First-principles data

SrLa$_3$Cr$_2$Ru$_2$O$_{12}$ [Pmc2$_1$]
functional: r2SCAN
formation energy: -2.7 eV/atom

BeGa2SiN4 [Pc], (010) surface
functional: r2SCAN
ionization energy: 5.9 eV

Ni$_2$FeSbO$_6$ [R3]
functional: HSE06
calculated least direct gap: 3.63 eV
density: 6.19 g/cm³
energy above competing phases: 25 meV/atom

Cs4TiO4 [P21/c]
functional: HSE06
calculated least direct gap: 4.54 eV

NiAlO(AsO$_4$) [P$\bar{1}$]
functional: r2SCAN+U
shear modulus: 89 GPa
Young's modulus: 221 GPa

Pb$_2$LaCl$_2$F$_5$ [Cmcm], (311)-oriented surface
functional: r2SCAN+rVV10
surface energy: 0.5 J/m2

Mg3WN4 [Pmn21]
functional: HSE06
calculated least direct gap: 4.44 eV

V$_4$Mo$_3$Tc [R$\bar{3}$m]
functional: r2SCAN
net magnetic moment: 0.0 μB/atom

ScAlSe3 [C2/m]
functional: r2SCAN
density: 4.19 g/cm³
energy above competing phases: 58 meV/atom
cohesive energy: 4.49 eV/atom

HfP2 [Pnma]
functional: r2SCAN
bulk modulus: 137 GPa

Li$_2$PtAl [F$\bar{4}$3m], (221)-oriented surface
functional: r2SCAN
surface energy: 1.0 J/m2

cubic perovskite cesium magnesium fluoride
functional: r2SCAN
density: 4.82 g/cm³
energy above competing phases: 48 meV/atom
cohesive energy: 4.46 eV/atom

La$_3$Cu$_5$ [Cmcm]
functional: r2SCAN
shear modulus: 15 GPa
Young's modulus: 41 GPa

PbS [C2/m]
functional: r2SCAN+rVV10, with faces that a learned potential relaxed and DFT didn't
formation energy of a 5 nm particle, from slabs that a learned potential relaxed and DFT didn't: -0.537 eV per atom

NaSm$_{63}$ [Fm$\bar{3}$m], no spin
functional: r2SCAN
remark: 4f levels left out
calculated band gap: 0.0 eV

Mo2O3(AsO4)2 [P4/n], (001) surface
functional: HSE06, as a correction to r2SCAN+rVV10
ionisation energy by HSE06: 9.70 eV
electron affinity by HSE06 at the most stable face: 6.26 eV

zinc silicate phase II, (110)-oriented surface
functional: r2SCAN
remark: about 1.9 eV less on a face of like energy
semilocal ionisation energy: 8.68 eV
semilocal electron affinity: 5.28 eV

CsCdZn$_3$Ga$_3$Al$_2$Te$_3$Se$_9$ [P1]
functional: r2SCAN+rVV10
formation energy: -0.8 eV/atom

NaV$_2$O$_4$F [Pmmn]
functional: HSE06
calculated least direct gap: 3.96 eV
density: 3.31 g/cm³
energy above competing phases: 4 meV/atom
measured: density 3.52 g/cm³ (X-ray density from lattice constants)

Tl2ZnO2 [Ibam], (211) surface
functional: r2SCAN
surface energy: 0.1 J/m2

PaRu3 [Pm-3m]
functional: r2SCAN
bulk modulus: 235 GPa

ordered Ta$_{0.2}$Nb$_{0.8}$C [Immm]
functional: RPBE
adsorption energy of CO by RPBE: -0.73 eV

MgHfN$_2$ [I4$_1$/amd]
functional: r2SCANh
calculated band gap: 1.8 eV

KNbMo2Se6 [P-62m]
functional: r2SCAN
formation energy: -1.0 eV/atom

Al$_4$Cr$_3$Te$_{10}$ [R3m]
functional: r2SCAN+rVV10
remark: the magnetic order is undecided
net magnetic moment: 0.6 μB/atom

Rb2CrO4 [Pnma]
functional: r2SCAN+U
calculated band gap: 3.4 eV

ordered In$_{0.5}$Al$_{0.5}$N [Pmc2$_1$]
functional: G0W0 with spin-orbit coupling
calculated band gap: 2.8 eV
measured: In0.5Al0.5N (alloy, wurtzite, P63mc): optical gap 2.56 eV (film, sputtered on sapphire, degenerate n-type 10^20-10^21 cm-3, Burstein-Moss shifted)

Sn$_4$SbTe$_2$ [R$\bar{3}$m]
functional: PBEsol
density: 6.40 g/cm³
energy above competing phases: 42 meV/atom
states at Fermi level: 0.35 per eV per atom

BaSr$_2$La$_2$YTe$_6$ [P$\bar{4}$m2]
functional: r2SCAN+rVV10
density: 5.70 g/cm³
energy above competing phases: 70 meV/atom
cohesive energy: 4.67 eV/atom
states at Fermi level: 0.42 per eV per atom

Ni$_2$Ir$_3$Zn$_3$ [P4/mmm]
functional: PBEsol
volume: 13 Å³/atom

Hf$_3$NiAu$_2$Al$_2$Sn [Imm2]
functional: PBEsol
formation energy: -0.6 eV/atom

Li$_{13}$GaNb$_{14}$O$_{28}$ [P$\bar{3}$], (11$\bar{2}$0)-oriented surface
functional: r2SCAN
ionization energy: 3.2 eV